## gaseous AlCl2(OH), name: dichloro(hydroxo)aluminium
binary-encounter-Bethe (BEB) theory on G0W0 levels//ωB97X-D3(BJ) results
remark: not checked against measurements
total electron-impact ionization cross section at 200 eV: 8.32 Å²
total electron-impact ionization cross section at 500 eV: 4.84 Å²
total electron-impact ionization cross section at 1000 eV: 2.92 Å²

## gaseous N2F2, name: difluorodiazene
binary-encounter-Bethe (BEB) theory on G0W0 levels//ωB97X-D3(BJ) results
remark: not checked against measurements
total electron-impact ionization cross section at 200 eV: 4.93 Å²
total electron-impact ionization cross section at 500 eV: 3.25 Å²
total electron-impact ionization cross section at 1000 eV: 2.07 Å²

## gaseous NH2, name: amino radical
binary-encounter-Bethe (BEB) theory on G0W0 levels//ωB97X-D3(BJ) results
remark: not checked against measurements
total electron-impact ionization cross section at 200 eV: 2.17 Å²
total electron-impact ionization cross section at 500 eV: 1.30 Å²
total electron-impact ionization cross section at 1000 eV: 0.796 Å²

## gaseous GeF3Br, name: bromotrifluorogermane
binary-encounter-Bethe (BEB) theory on G0W0 levels//ωB97X-D3(BJ) results
remark: not checked against measurements
total electron-impact ionization cross section at 200 eV: 8.00 Å²
total electron-impact ionization cross section at 500 eV: 5.02 Å²
total electron-impact ionization cross section at 1000 eV: 3.13 Å²

## gaseous SeF4, name: selenium tetrafluoride
binary-encounter-Bethe (BEB) theory on G0W0 levels//ωB97X-D3(BJ) results
remark: not checked against measurements
total electron-impact ionization cross section at 200 eV: 7.15 Å²
total electron-impact ionization cross section at 500 eV: 4.72 Å²
total electron-impact ionization cross section at 1000 eV: 3.00 Å²